Calculated properties

## gaseous LaCl3⁺, doublet, cation of: lanthanum trichloride
ωB97X-D3(BJ) results
stockholder (Hirshfeld) charge on La: 1.21 e
minimum Hirshfeld atomic charge q(Cl): -0.20 e
maximum Hirshfeld partial charge among the Cl atoms: -0.01 e
integrated spin density on the La atom (Hirshfeld partitioning): 0.00
minimum stockholder (Hirshfeld) spin population at an individual Cl atom: 0.00
highest Hirshfeld spin population among the chlorine atoms: 0.50

## gaseous LaCl2(OMe)⁺, doublet, cation of: dichloro(methoxo)lanthanum
ωB97X-D3(BJ) results
stockholder (Hirshfeld) charge on La: 1.17 e
partial charge per Cl atom (Hirshfeld): -0.23 e
Hirshfeld charge on the methoxy ligand: 0.29 e
integrated spin density on the La atom (Hirshfeld partitioning): 0.01
Hirshfeld ρ_s per Cl atom: 0.01
Hirshfeld spin population on the methoxo ligand: 0.97

## gaseous LaCl3(C2H4), name: trichloro(ethylene)lanthanum
ωB97X-D3(BJ) results
stockholder (Hirshfeld) charge on La: 0.79 e
partial charge per Cl atom (Hirshfeld): -0.34 e
total Hirshfeld charge of the C2H4 fragment: 0.22 e

## gaseous La(SiH3)Cl2⁺, doublet, cation of: dichloro(silyl)lanthanum
ωB97X-D3(BJ) results
stockholder (Hirshfeld) charge on La: 1.15 e
net Hirshfeld charge of the SiH3 fragment: 0.28 e
partial charge per Cl atom (Hirshfeld): -0.21 e
integrated spin density on the La atom (Hirshfeld partitioning): 0.24
sum of Hirshfeld atomic spin populations over the silyl ligand: 0.75
Hirshfeld ρ_s per Cl atom: 0.01

## gaseous LaCp, name: (cyclopentadienyl)lanthanum
ωB97X-D3(BJ) results
remark: a ground state's spin is unsure
stockholder (Hirshfeld) charge on La: 0.25 e
sum of Hirshfeld atomic charges over the C5H5 ligand: -0.25 e

## gaseous LaF2⁺, singlet, cation of: lanthanum difluoride
ωB97X-D3(BJ) results
stockholder (Hirshfeld) charge on La: 1.62 e
partial charge per F atom (Hirshfeld): -0.31 e

## gaseous LaHEt2, name: diethylhydridolanthanum
ωB97X-D3(BJ) results
stockholder (Hirshfeld) charge on La: 0.75 e
Hirshfeld charge q of the H atom bonded only to the central La: -0.30 e
Hirshfeld charge q(Et) of each ethyl ligand: -0.22 e

## gaseous LaCl2⁺, singlet, cation of: lanthanum dichloride
ωB97X-D3(BJ) results
stockholder (Hirshfeld) charge on La: 1.38 e
partial charge per Cl atom (Hirshfeld): -0.19 e

## gaseous LaCl2(SMe)⁺, doublet, rearranged, cation of: dichloro(methanethiolato)lanthanum
ωB97X-D3(BJ) results
stockholder (Hirshfeld) charge on La: 1.10 e
partial charge per Cl atom (Hirshfeld): -0.23 e
integrated spin density on the La atom (Hirshfeld partitioning): 0.03
Hirshfeld ρ_s per Cl atom: 0.01